Calculated properties

crystal, symmetry, method, remark, total magnetic moment per atom [μB per atom]
Mg2N3P, "Cc, no. 9", DFT (r2SCAN), -, 0.00
Nd10In3Te3 (neodymium indium telluride), "P-62m, no. 189", r2SCAN+rVV10, 4f moments left out; the magnetic order is undecided, 0.03